Calculated properties

Q: What does LDA give for a (11-20)-oriented AlGeSr surface (P-6m2) (6.5 Å film)?
A: The vacuum work function is 3.77 eV.

Task: estimate the r2SCAN result for a neutral S_P center in PS3Zn (C2/m) (30-atom cell) (remark: doubtful: the moment doesn't fit the electron count, so bands are partly filled on this k-mesh).
Answer: total spin moment ms of the cell 0.780 Bohr magnetons and maximum local spin moment 0.127 Bohr magnetons

Q: What does r2SCAN+D3(BJ)-ATM give for a (010)-oriented AlAs2Ga3P2 surface (Cm) (7.9 Å film)?
A: The E_surf is 0.95 J/m^2.

Task: estimate the LDA result for Sr2ZrTiO6 (I4/m).
Answer: calculated direct band gap 2.508 eV

Task: estimate the PBE result for a neutral V_C center (site 2 of 6) in C3MoSi2 (P3m1) (48-atom cell, from the pure elements).
Answer: defect formation energy 3.22 eV

Task: estimate the PBE result for a (11-20)-oriented AlO4ScZn surface (R3m) (6.4 Å film).
Answer: calculated direct band gap 3.384 eV

Q: What does PBEsol give for a neutral As_In center in a sheet of AsClInLu (36-atom cell) (remark: doubtful)?
A: The ionization potential is 3.86 eV.

Task: estimate the PET-OMat-S (machine-learned potential) result for PtSi2Ti (Pmc2_1).
Answer: VRH shear modulus G 51.67 GPa and aggregate Young's modulus Y (VRH) 137.7 GPa

Q: What does PBE give for the (100) surface of Sc2Ni2In (P4/mbm) (3.5 Å film) (remark: doubtful: it includes the strain energy of another functional's geometry)?
A: The E_surf is 1.41 J/m^2.

Q: What does PET-OMat-S (machine-learned potential) give for Al5InN6 (C2/m)?
A: The formation energy per atom is -0.91 eV per atom.

Q: What does PBE0 give for P2SnZn (Fdd2)?
A: The calculated bandgap is 2.44 eV.
Measurements on P2SnZn (I-42d) find a band gap of 1.66 eV.

Q: What does PBE give for a neutral N_C center in CHfNTi (P4/mmm) (under -1% of biaxial strain in the (001) plane (on the ordered crystal's own axes), 32-atom cell)?
A: The N(E) within ~0.4 eV of EF is 0.284 states/eV per atom.

Task: estimate the PBE result for Ba3In2O12SrTa2 (I4mm).
Answer: cell volume per atom 14.7 Å^3/atom

Q: What does PBEsol give for the (100) surface of Ga2Al3P2As3 (Imm2) (6.0 Å film) (remark: doubtful: it includes the strain energy of another functional's geometry)?
A: The E_surf is 0.89 J/m^2.

Q: What does rev-vdW-DF2 give for a 2D sheet of MoSeTe (P6_3mc) (1 layer)?
A: The formation energy per atom is -0.36 eV per atom.

Task: estimate the PBEsol result for a (100)-oriented Al2InP3 surface (I-4m2) (4.0 Å film).
Answer: nearest-neighbor distance averaged over all atoms 2.332 Å, separation of the film's two opposite outermost atomic planes 3.068 Å and minimum distance between any two atoms 2.289 Å

Task: estimate the WC result for a (001)-oriented AlAu surface (Pnma) (9.4 Å film) (remark: doubtful: it includes the strain energy of another functional's geometry).
Answer: E_surf 1.51 J/m^2

Task: estimate the PBEsol result for a (001)-oriented TaW2 surface (Fmmm) (20.3 Å film).
Answer: E_surf 3.48 J/m^2

Task: estimate the HSE06@PBE result for PtS2Se2Zr (Pm).
Answer: calculated bandgap 0.86 eV

Q: What does PBEsol give for a neutral Ta_Al center (next to 8 Al, 3 Nb and 1 Ta) in Al6NbTa (C2/m) (24-atom cell)?
A: The average nearest-neighbor outward relaxation at the defect site is -0.004 Å and the greatest distance moved by any host atom is 0.048 Å.

Q: What does PBEsol give for a (010)-oriented Ge2TaTi surface (Amm2) (7.5 Å film)?
A: The nearest-neighbor distance averaged over all atoms is 2.622 Å, the separation of the film's two opposite outermost atomic planes is 5.864 Å and the minimum distance between any two atoms is 2.592 Å.

Q: What does PBEsol give for HfTi2 (C2/m)?
A: The N(E) within ~0.2 eV of EF is 1.606 states/eV per atom.

Task: estimate the LDA result for a (111) film of Al3Co (about 11 Å thick, with Sb for the outermost Al).
Answer: vacuum work function 3.90 eV

Task: estimate the PBEsol result for a (001)-oriented Bi2GaIn surface (P-4m2) (14.3 Å film).
Answer: nearest-neighbor distance averaged over all atoms 2.993 Å, separation of the film's two opposite outermost atomic planes 13.14 Å and minimum distance between any two atoms 2.953 Å